ordered Ga0.5Al0.5Te, isolated sheet, at an in-plane biaxial strain of -0.8%
functional: HSEsol
remark: doubtful
ionization potential: 5.89 eV

trigonal ordered AlP0.5As0.5 (11-20) surface [P3m1], 7.9 Å slab
functional: PBE
ionization potential: 5.72 eV

cassiterite (tin(IV) oxide), (100)-oriented surface, 7.2 Å slab
functional: RPBE
ionization potential: 7.69 eV
experimental value: SnO2 (P42/mnm): ionisation energy = 7.9 eV (valence band maximum relative to vacuum)

monoclinic Hf2ZrS5Se [Cm], isolated sheet, 1 ML
functional: PBE
ionization potential: 6.27 eV

SnSiO4 [Pmn21], (100) surface, 5.9 Å film
functional: PBE
ionization potential: 7.25 eV

alpha-quartz SiO2 [P3121], (0001) surface, 11.0 Å film
functional: PBEsol
ionization potential: 8.39 eV
experimental value: SiO2 (amorphous): ionisation energy = 9.4 eV

tetragonal hafnium(IV) silicate (HfSiO4) [P-421m], (100)-oriented surface, 9.0 Å slab
functional: WC
ionization potential: 7.36 eV

hexagonal RbScO2 (11-20) surface [P63/mmc], 6.6 Å slab
functional: PBE
ionization potential: 3.30 eV

trisilicon tetranitride (Si3N4), film, in (0001) orientation,, t ≈ 7 Å, outermost N atoms replaced with As
functional: PBE+D3(BJ)
ionization potential: 5.31 eV

PtO2 [P63mc], sheet, 2 layers
functional: PBE+D3(BJ)
ionization potential: 6.95 eV

trigonal ordered Ge0.75Si0.25 (11-20) surface [P3m1], 6.0 Å thick hydrogen-passivated film
functional: revPBE
ionization potential: 4.96 eV

rhombohedral diantimony tritelluride (Sb2Te3) [R-3m], isolated sheet, 1 ML
functional: HSE06
ionization potential: 5.09 eV

3R-MoSSe, isolated sheet, thickness of 2 layers
functional: PBE
remark: doubtful
ionization potential: 4.28 eV

monoclinic RbAgHfTe3 (010) surface [P21/m], 8.3 Å slab
functional: HSE06@PBE
ionization potential: 5.02 eV

trigonal Sn3SSe2 (10-10) surface [P-3m1], 7.2 Å slab
functional: PBEsol
ionization potential: 4.98 eV

NaAlSi [P4/nmm], (100) surface, 4.1 Å film
functional: r2SCAN
ionization potential: 3.26 eV